Calculated properties

compound  system  method  remark  result
Ge–Si bond cleavage in GeH$_2$(OH)-SiH$_3$ (SiGe cluster model) by HF$_2$⁻ and NH$_4$⁺ in aqueous solution  3 further explicit waters, etchant at 1 mol/L, its parts already together, direct path with no adduct  ωB97M-V/SMD//B3LYP-D4  this method missed its lab check  Gibbs energy of the reactant complex relative to the separated reactants (25 °C) 22.8 kJ/mol; Gibbs energy of the transition state relative to the separated reactants (Ge-F forms, Ge-Si breaks and H transfer, 25 °C) 150.4 kJ/mol; Gibbs energy of the product complex relative to the separated reactants (25 °C) -18.6 kJ/mol
aqueous oxidation of the Si-Si bond of SiF-Si at a corner of a ten-atom cage cut from silicon and capped with H, as on a (111) face (a cluster model of silicon) by H2SO5  3 further explicit waters, etchant at 1 mol/L, its parts already together, one-step oxidation  r²SCAN-D4/SMD//B3LYP-D4  this method missed its lab check  Gibbs energy of the reactant complex relative to the separated reactants (25 °C) 25.2 kJ/mol; Gibbs energy of the transition state relative to the separated reactants (2 Si-O bonds form, Si-Si breaks, O-O breaks and 2 H transfers, 25 °C) 75.2 kJ/mol; Gibbs energy of the product complex relative to the separated reactants (25 °C) -459.0 kJ/mol
aqueous H$_2$O$_2$ oxidation, with HF participating, of the Si–Ge bond in a cluster mimicking SiGe (SiH(GeH$_3$)(OH)-GeH$_3$)  3 further explicit waters, etchant at 1 mol/L, its parts already together, multistep oxidation  LC-ωPBE-D3(BJ)/SMD//B3LYP-D4  this method missed its lab check  Gibbs energy of the reactant complex relative to the separated reactants (25 °C) 15.6 kJ/mol; Gibbs energy of the first transition state relative to the separated reactants (Si-O forms and 5 H transfers, 25 °C) 61.5 kJ/mol; Gibbs energy of the intermediate relative to the separated reactants (adduct, 25 °C) 43.7 kJ/mol; Gibbs energy of the second transition state relative to the separated reactants (Ge-O forms, Si-Ge breaks, O-O breaks and 3 H transfers, 25 °C) 105.7 kJ/mol; Gibbs energy of the product complex relative to the separated reactants (25 °C) -446.2 kJ/mol
hydrolytic cleavage of the Si-O bond in aqueous Si(CH$_3$)(OH)$_2$-OSiH$_3$ (a cluster representing a low-k OSG dielectric)  1 further explicit water, in pure water, direct path with no adduct  DLPNO-CCSD(T)/CBS//B3LYP-D4 plus ωB97M-V/SMD solvation  this method missed its lab check  Gibbs energy of the reactant complex relative to the separated reactants (25 °C) 15.3 kJ/mol; Gibbs energy of the transition state relative to the separated reactants (Si-O forms, Si-O breaks and 2 H transfers, 25 °C) 137.3 kJ/mol; Gibbs energy of the product complex relative to the separated reactants (25 °C) 33.8 kJ/mol